{"formula": "wurtzite AlN", "sg": "P63mc", "case": "B on Al's site next to Ge on Al's site, charge 0, spin 1/2, about C1 symmetry, nucleus: N with 3 Al at 1.85 to 1.89 Å and 1 Ge at 2.03 Å, 2.03 Å from the atom with the most spin", "xc": "DFT-HSE06", "remark": "this charge is never the stable one", "isotropic ¹⁴N hfcc [MHz]": 82.1, "axial part b of the ¹⁴N hyperfine interaction (A∥ = a_iso + 2b) [MHz]": 7.79, "C_Q(¹⁴N) [MHz]": 1.44, "asymmetry parameter η": 0.20, "spin-up minus spin-down electron count in the atom's Voronoi cell [electrons]": 0.176, "s-orbital spin population in the atom's PAW sphere [electrons]": 0.027}